{"formula": "Hf2CSe", "sg": "P63/mmc", "case": "biaxially strained by +0.8% in the (0001) plane", "xc": "rev-vdW-DF2", "average DOS within approximately ±0.2 eV of the Fermi level [states/eV per atom]": 0.179}
{"formula": "AlCuNi", "sg": "Imma", "case": "under an applied pressure of 3 GPa", "xc": "PBEsol", "average DOS within approximately ±0.2 eV of the Fermi level [states/eV per atom]": 0.493}
{"formula": "zinc-blende cobalt mononitride", "xc": "WC", "average DOS within approximately ±0.2 eV of the Fermi level [states/eV per atom]": 0.724, "mean magnitude of the group velocity on the Fermi surface [10⁵ m/s]": 4.959}
{"formula": "Ta2Ag", "sg": "Fmmm", "xc": "PBEsol", "average DOS within approximately ±0.2 eV of the Fermi level [states/eV per atom]": 0.671, "mean magnitude of the group velocity on the Fermi surface [10⁵ m/s]": 4.559}
{"formula": "Pt3MoSi2", "sg": "P4/mmm", "xc": "r2SCAN", "average DOS within approximately ±0.2 eV of the Fermi level [states/eV per atom]": 0.619}
{"formula": "vanadium aluminum carbide MAX phase", "sg": "P63/mmc", "case": "biaxially strained by -2.4% in the (11-20) plane", "xc": "LDA", "average DOS within approximately ±0.2 eV of the Fermi level [states/eV per atom]": 0.544}
{"formula": "rubidium tetrafluoroaurate", "sg": "P4/mmm", "case": "under an applied pressure of 2.5 GPa", "xc": "HSE06", "average DOS within approximately ±0.2 eV of the Fermi level [states/eV per atom]": 0.091}
{"formula": "Ag3BiSe4", "sg": "I-42m", "xc": "vdW-DF3-opt2", "average DOS within approximately ±0.2 eV of the Fermi level [states/eV per atom]": 0.576}
{"formula": "Ru5Pt4", "sg": "I4/mmm", "xc": "mBEEF", "remark": "doubtful: the k-mesh, or the interpolation on it, may be too coarse", "average DOS within approximately ±0.2 eV of the Fermi level [states/eV per atom]": 1.126}
{"formula": "Ni2SSe2", "sg": "R-3m", "xc": "r²SCAN+rVV10", "average DOS within approximately ±0.2 eV of the Fermi level [states/eV per atom]": 0.624}
{"formula": "NbCu3Al", "sg": "Cmcm", "xc": "r2SCAN", "average DOS within approximately ±0.2 eV of the Fermi level [states/eV per atom]": 0.441}
{"formula": "SnTi3", "sg": "Pmmn", "case": "uniaxial strain ∥ [001]: +2%, transverse dimensions constant", "xc": "PBEsol", "average DOS within approximately ±0.2 eV of the Fermi level [states/eV per atom]": 1.117, "strain energy [meV/atom]": 3.989, "axial stress under uniaxial loading (tensile positive) [GPa]": 4.009}
{"formula": "Ga2HgCoSr", "sg": "P4/mmm", "xc": "HSE06", "average DOS within approximately ±0.2 eV of the Fermi level [states/eV per atom]": 0.398}
{"formula": "Cu3Se2", "sg": "R32", "xc": "LDA", "average DOS within approximately ±0.2 eV of the Fermi level [states/eV per atom]": 0.866}
{"formula": "TiAl3-type Pd3Ta", "case": "uniaxial strain ∥ [100]: +2.4%", "xc": "LDA", "average DOS within approximately ±0.2 eV of the Fermi level [states/eV per atom]": 0.378, "mean magnitude of the group velocity on the Fermi surface [10⁵ m/s]": 5.111}
{"formula": "CrB-type manganese monoboride", "case": "biaxially strained by +2% in the (001) plane", "xc": "PBEsol", "average DOS within approximately ±0.2 eV of the Fermi level [states/eV per atom]": 0.579, "mean magnitude of the group velocity on the Fermi surface [10⁵ m/s]": 2.821, "spin polarisation of the electronic states near the Fermi level [%]": 17.24, "highest spin moment of any atom [μ_B]": 1.671, "strain energy [meV/atom]": 10.18, "mean biaxial stress (tension positive) [GPa]": 10.03}
{"formula": "Sn2Cu3Pd4", "sg": "C2/m", "xc": "WC", "average DOS within approximately ±0.2 eV of the Fermi level [states/eV per atom]": 0.286}
{"formula": "Au3Ag3O4", "sg": "R-3m", "case": "uniaxial strain ∥ [0001]: +2.4%", "xc": "r2SCAN", "average DOS within approximately ±0.2 eV of the Fermi level [states/eV per atom]": 0.707, "strain energy [meV/atom]": 1.263, "axial stress under uniaxial loading (tensile positive) [GPa]": 1.185}
{"formula": "Hg4PbS5", "sg": "I4/mmm", "xc": "GAM", "average DOS within approximately ±0.2 eV of the Fermi level [states/eV per atom]": 0.286}
{"formula": "Al5N2PAs2", "sg": "R3m", "xc": "OFR2", "average DOS within approximately ±0.2 eV of the Fermi level [states/eV per atom]": 0.050}
{"formula": "Sn3Cu3Ag", "sg": "I4mm", "xc": "PBEsol", "average DOS within approximately ±0.2 eV of the Fermi level [states/eV per atom]": 0.382}
{"formula": "niobium gallium carbide", "sg": "R-3m", "case": "in the V2GaC lattice", "xc": "PBEsol+SOC", "average DOS within approximately ±0.2 eV of the Fermi level [states/eV per atom]": 0.365, "mean magnitude of the group velocity on the Fermi surface [10⁵ m/s]": 5.862}
{"formula": "copper indium diselenide", "sg": "R-3m", "case": "under biaxial strain of +3% in the (0001) plane, other dimensions fixed", "xc": "HSE06", "average DOS within approximately ±0.2 eV of the Fermi level [states/eV per atom]": 0.229, "mean magnitude of the group velocity on the Fermi surface [10⁵ m/s]": 3.536, "strain energy [meV/atom]": 17.91, "mean biaxial stress (tension positive) [GPa]": 4.407}
{"formula": "Al8Ir", "sg": "I4/mmm", "case": "under an applied pressure of 5 GPa", "xc": "HSE06", "average DOS within approximately ±0.2 eV of the Fermi level [states/eV per atom]": 0.369}